First-principles data

5H-CaAlSi was studied in DFT-r2SCAN, where its stiffness coefficient c11 equals 150 GPa, its stiffness coefficient c12 equals 58.0 GPa, its stiffness coefficient c13 equals 24.7 GPa, its stiffness coefficient c33 equals 69.0 GPa and its stiffness coefficient c44 equals 42.4 GPa.